compound & case & theory & remark & result \\
\hline
RuCp2 adsorbed on GaN(10-10), with one NH2 on each top Ga and one H on each top N & coverage 1.01 per nm², intact & ωB97M-V//r2SCAN+rVV10 & not checked against measurements & adsorbate binding energy Eb (more negative = stronger binding) -0.69 eV \\
CuCl2(001) & reaction Cu(SCH3)2* → Cu vacancy + Cu(SCH3)2(g) at a top Cu atom (originally bonded to 4 Cl), 1.67 nm² cell & RPBE//r2SCAN+rVV10 & not checked against measurements; a lower magnetic state may exist; its electronic state is in doubt & energy change on desorption of the etch product 1.30 eV \\
amorphous HfO2 with 6.7 F per nm² & O atom (bonded to H and C, and to Hf of the surface; donating an H bond to F) of intact adsorbed iPrOH, coverage 0.84 per nm² & r2SCAN ΔSCF on r2SCAN+rVV10 geometries & not checked against measurements; one small patch, and a learned potential made the glass; the surface is metastable, as it has a lower form; a bond of the surface opens & O 1s binding energy shift referenced to the O bonded to H and C in gas-phase isopropyl alcohol 0.55 eV; initial-state part of the O 1s shift (relative to O bonded to H and C in gaseous iPrOH) 2.20 eV; final-state (screening) part of the O 1s shift (relative to O bonded to H and C in gaseous iPrOH) -1.65 eV \\
additional Cl atom in a-Ti37Al27C36 & in one cell, at the most stable site, with nearby atoms Ti 2.46, Ti 2.54, Ti 2.57, Ti 2.75, Ti 2.95 Å away & r²SCAN & a most stable site has a host atom moved to another place, and a lower one may have been missed; a learned potential made the glass & approximate partial volume of Cl 11.1 Å³; largest displacement of any host atom (here Al) 4.30 Å \\
clean Si0.5Ge0.5(100)-p(2×2) with buckled dimers & B atom (in BF2; bonded to 2 F, and to Ge of the surface) of reacted BF3 (split into BF2 (on Ge) and F (on Si)), coverage 0.82 per nm² & r2SCAN+rVV10 & one random arrangement of the alloy; other products may be lower & bond length d(B-F) 1.32 Å; r(B_ads–Ge_surf) 2.06 Å; height relative to the topmost heavy atom of the surface before adsorption 1.5 Å \\
clean Si(111)-2×2 with adatoms & reaction SiCl4(g) → SiCl3* + Cl* (dissociative adsorption; SiCl3 goes to the Si rest atom and Cl to the Si adatom) at an adatom and the nearest rest atom (bare Si and bare Si), 1.54 nm² cell & transition-state theory on r2SCAN+rVV10 & this method missed its lab check on barriers; the saddle may be that of another motion & log10 of the pseudo-first-order rate constant (s⁻¹) for reaction of a free site with the gas at 1 Torr and 400 °C 1.8; log10 of the pseudo-first-order rate constant (s⁻¹) for reaction of a free site with the gas at 1 Torr and 600 °C 1.8; log10 of the pseudo-first-order rate constant (s⁻¹) for reaction of a free site with the gas at 1 Torr and 800 °C 1.8; log10 of the pseudo-first-order rate constant (s⁻¹) for reaction of a free site with the gas at 1 Torr and 1000 °C 1.8; common logarithm of the rate coefficient in s⁻¹ for reaction from the adsorbed state at T = 400 °C 9.1; common logarithm of the rate coefficient in s⁻¹ for reaction from the adsorbed state at T = 600 °C 9.7 \\
ZrO2 + 6.25 at.% Ge + 6.25 at.% Ce (cation basis), orthorhombic Pbca, antipolar & stress-free, one quasi-random Zr28Ge2Ce2O64 cell & r²SCAN & not checked against measurements & minimum pseudocubic lattice parameter 5.063 Å; bpc (apc ≤ bpc ≤ cpc) 5.107 Å; length of the longest pseudocubic cell edge 5.260 Å \\
4H-silicon carbide & complex of antisite silicon on the carbon sublattice and a vanadium-on-silicon substitution, 4H polytype, charge +2, spin 1/2, on the hexagonal site of C and the hexagonal site of Si, about Cs symmetry, nucleus: C with 4 Si at 1.86 to 1.89 Å, 4.03 Å from the atom with the most spin & DD-PBE0 on HSE06 geometries & - & carbon-13 contact hyperfine coupling 5.43 MHz; b(¹³C) (where A∥ = a + 2b) 0.96 MHz; Voronoi spin population of the atom 0.008 electrons \\